compound; space group; system; method; remark; result; measured
C₆H₅ClN₂; P1̄; at a pressure of 2 GPa; HSE06+D3(BJ); -; theoretical bandgap 3.6 eV; -
SrMgSn₂O₆; R3; -; vdW-DF-cx; -; theoretical bandgap 2.5 eV; -
BeCuGaSe3; Cc; -1% biaxial strain in the (001) plane; PBEsol; -; "strain energy Es 2.035 meV atom⁻¹; direction-averaged in-plane stress σip (positive for tension) -1.610 GPa"; -
Pb₂CdSnTe₄; Imma; Imma atomic arrangement with 46% mixed pairs; PBEsol; -; formation energy -0.3 eV atom⁻¹; -
In5AlP4Sb2; Cm; -0.5% uniaxial strain along [010]; PET-OMAD-S (machine-learned potential); -; volume 27 Å^3/atom; -
Pb6Mg4Se4TeS5; Pm; -; r2SCAN; -; average of the 6 shortest interatomic distances from the Mg site 2.821 Å; -
AgCuHgGeS₄; Ama2; -; N12; -; density of states within about 0.4 eV of the Fermi energy 0.375 states/eV per atom; -
Mo₆AlSi; P4/mmm; -; BLYP; -; density of states within about 0.2 eV of the Fermi energy 0.876 states/eV per atom; -
AgZnBi; C2/m; -; HSE06; -; volume 23 Å^3/atom; -
Fe₃Co₄Si₂; P3̄m1; -; r2SCAN; doubtful: it includes the strain energy of another functional's geometry; formation energy -0.3 eV atom⁻¹; -
ordered In₀.₅Al₀.₅N; P3m1; -; GW (G0W0@HSE06); -; theoretical bandgap 2.5 eV; In0.5Al0.5N (alloy, wurtzite, P63mc): optical gap 2.56 eV (film, sputtered on sapphire, degenerate n-type 10^20-10^21 cm-3, Burstein-Moss shifted)
W2GeSi3; Cm; -; TPSS; doubtful: it includes the strain energy of another functional's geometry; formation energy -0.3 eV atom⁻¹; -